Crystal; Space group; Case; Functional; Electron effective mass [m_e]
HfSnO4; R-3m; -; LAK; 0.38
ScGe2SbTe5; P3m1; +1% biaxial strain in the (10-10) plane, other dimensions held; LDA; 0.22
pyrochlore yttrium zirconate; -; -2.4% biaxial strain in the (001) plane, other dimensions held; r²SCAN; 0.76
SnSi3O8; P2/m; +1.5% uniaxial strain along [001], other dimensions held; r²SCAN; 0.44